DFT results

Y6Ti17O43 (F-43m) by r²SCAN -> net magnetization 0.00 Bohr magnetons per atom
Ti6Ga2Ge4C3(001) surface (C2/c) by r²SCAN -> surface energy γ 1.51 J/m²